## Rb$_{3}$Sc$_{8}$S$_{12}$ (P2/m), (001) surface
r2SCAN results
surface energy σ: 0.23 J m⁻²

## cubic sodium molybdate, ion: H, by: interstitial, directions: 3
a learned potential (on structures that it relaxed and DFT didn't) results
E$_{m}$ (H_i, 3D, MLIP): 0.19 eV

## Fe$_{3}$Co$_{4}$Al (R$\bar{3}$m)
r2SCAN results
degree of current spin polarization (negative when minority-spin dominated): 100 %
minimum plasma frequency over all directions: 5.64 eV
intraband plasma frequency maximised over crystal directions: 5.93 eV
ρ × λ: 14.7 10⁻¹⁶ Ω m²
resistivity–mean free path product along the most favorable axis: 14.3 10⁻¹⁶ Ω m²
resistivity times electron mean free path along the axis where the product is largest: 15.6 10⁻¹⁶ Ω m²

## WAs$_{6}$O$_{12}$ (R$\bar{3}$)
r2SCAN results
crystal density: 4.00 g/cm³
cohesive energy (E$_{coh}$): 4.52 eV per atom

## NdAgCl$_{4}$ (I4$_{1}$/a), (121) surface
r2SCAN+rVV10 results
surface energy σ: 0.37 J m⁻²

## Sc3ZnC (Pm-3m)
r2SCAN results
bulk modulus B: 100 GPa

## Sc$_{3}$Ru$_{5}$Si (R$\bar{3}$m)
r2SCAN results
remark: the magnetic order is undecided
magnetic moment per atom: 0.19 Bohr magnetons per atom

## Be$_{3}$AlN$_{3}$ (R$\bar{3}$)
r2SCAN results
magnetic moment per atom: 0.00 Bohr magnetons per atom

## Ni2ZrSb (Pmma)
r2SCAN results
remark: the magnetic order is undecided
magnetic moment per atom: 0.10 Bohr magnetons per atom

## CoW$_{31}$N$_{48}$ (Cm)
r2SCAN results
magnetic moment per atom: 0.00 Bohr magnetons per atom

## vacancy-ordered double perovskite cesium titanium(IV) iodide, (111) surface
r2SCAN results
surface energy σ: 0.07 J m⁻²

## Pb$_{3}$Ti$_{4}$O$_{12}$ (R$\bar{3}$)
PBEsol results
E$_{f}$: -2.35 eV per atom

## CaZn(CO3)2 (R-3), (0001) surface
r2SCAN results
surface energy σ: 0.74 J m⁻²

## TlTbS2 (P63/mmc)
r2SCAN+rVV10 results
crystal density: 6.86 g/cm³

## Lu$_{2}$Co$_{2}$Ga (Immm)
PBEsol results
crystal density: 10.77 g/cm³
energy relative to competing phases: -23 meV/atom
density of states at the Fermi energy: 0.81 per eV per atom

## Mg$_{11}$Zn$_{4}$ScS$_{16}$ (I4/mmm), hydrogen interstitial (H$_{\mathrm{i}}$)
r2SCAN results
H binding energy (one added atom): -0.79 eV
volume change on inserting one H atom: 9.8 Å³
change in the cell's net magnetic moment due to a single hydrogen interstitial: 0.00 μ_B

## YPt$_{4}$Al (I4/mmm)
r2SCAN results
shear modulus: 76 GPa
E: 200 GPa

## GeRuO$_{4}$ (Cmmm)
r2SCAN results
magnetization: 0.00 T

## RbKSe (F$\bar{4}$3m)
r2SCAN results
atomic volume: 40.8 Å³ per atom

## ordered Hf$_{0.8}$Ti$_{0.2}$N (R$\bar{3}$m), dilute-limit O incorporation
r2SCAN results
heat of solution of oxygen on the nitrogen sublattice: -4.25 eV
ΔH$_{sol}$(O on N site) at saturation: 0.99 eV
relaxation volume of O on the N site: 1.0 Å³

## Ru4Ta3O14 (P42/mnm)
r2SCAN results
atomic volume: 11.1 Å³ per atom

## Sr$_{2}$HfGeO$_{6}$ (I4/m)
HSE06 results
atomic volume: 12.3 Å³ per atom

## Li$_{2}$MgMnSc$_{2}$O$_{6}$ (Fddd)
r2SCAN+U results
atomic volume: 10.1 Å³ per atom

## CuInS$_{2}$ (copper indium sulfide) (Cm), (010) surface
the study of adsorption in HSE06 (starting from r2SCAN's structures) results
remark: at this coverage
HSE06-calculated hydrogen adsorption energy ΔE_H: 0.35 eV

## LiGdCu8Mg2Si4Te4Se12 (Pm)
r2SCAN results
remark: the magnetic order is undecided
lowest energy among non-FM spin configurations, referenced to FM: -1 meV per magnetic atom

## Nb$_{2}$CoAl$_{3}$ (P4/mmm)
r2SCAN results
crystal density: 6.05 g/cm³
energy relative to competing phases: 45 meV/atom
cohesive energy (E$_{coh}$): 5.16 eV per atom
density of states at the Fermi energy: 0.37 per eV per atom

## Sc$_{2}$ZrTaReOs$_{3}$ (Pmm2), (010) surface
r2SCAN results
surface energy σ: 2.62 J m⁻²

## Ca$_{6}$HfO$_{8}$ (Fm$\bar{3}$m), ion: He, by: interstitial, directions: 1
HSE06 (on a learned potential's structures, which DFT didn't relax again where its forces were small, with any size correction from that potential's own relaxations, and in HSE06's lattice) results
HSE06 migration barrier of interstitial He along the lowest-energy path: 2.32 eV

## GeSi$_{2}$O$_{6}$ (C2/c)
HSE06 results
calculated band-gap energy: 6.56 eV

## CoZnGe (P4/nmm)
r2SCAN results
shear modulus: 61 GPa
E: 158 GPa

## KBa$_{7}$Bi$_{3}$Se$_{3}$ (R3)
r2SCAN results
magnetic moment per atom: 0.00 Bohr magnetons per atom

## ScTa$_{2}$C$_{3}$ (Immm), (010) surface, slab: large
RPBE results
E$_{ads}$(O) from RPBE: -0.01 eV
RPBE-calculated adsorption energy E$_{ads}$ for OH: -0.17 eV
RPBE adsorption energy difference ΔE_O − ΔE_OH: 0.16 eV